DFT results

(100) Re₃Ru surface in Imm2, 6.8 Å slab; DFT (PBEsol); average DOS within approximately ±0.2 eV of the Fermi level: 0.705 states/eV per atom
Ta3MoAsP3 in Amm2, neutral As interstitial, 24-atom cell; MGGAC (remark: doubtful: the average over energy may be far from the value at the Fermi level itself, and can even change the other way); average DOS within approximately ±0.4 eV of the Fermi level: 0.364 states/eV per atom
Zr₄InN₃ in P6₃/mmc, neutral indium self-interstitial (Inᵢ), relative to the pure elements, supercell of 48 atoms; HSE06 hybrid DFT (remark: doubtful: it includes the strain energy of another functional's geometry); E_form: 4.3 eV
PrAl2Si2 in P-3m1, (10-11) surface, 6.4 Å film; DFT (PBEsol); mean nearest-neighbour distance: 2.539 Å; film thickness t from the outermost nuclear positions: 4.041 Å; shortest nearest-neighbor distance: 2.414 Å
In₂Al₆P₅As₃ in P3m1, neutral antisite indium on the phosphorus sublattice (In_{P}) (site 5 of 5), 48-atom simulation cell; MGGAC; highest spin moment of any atom: 0.427 Bohr magnetons
Ir₇NiSn₂Ge₂ in Cm; HSEsol (remark: doubtful: it includes the strain energy of another functional's geometry); E_mix (ref. Ir₇NiGe₄ and Ir₇NiSn₄, both C2/m): 9.783 meV/atom
(010) BaIn₄Sb₂ surface in C2/m, 7.6 Å slab; DFT (PBEsol); WF: 3.7 eV
Mo₄S₅Se₂Te in Pm, 2D form, layer number N = 1; r2SCAN+D3(BJ)-ATM+SOC (remark: doubtful); ionization energy: 5.4 eV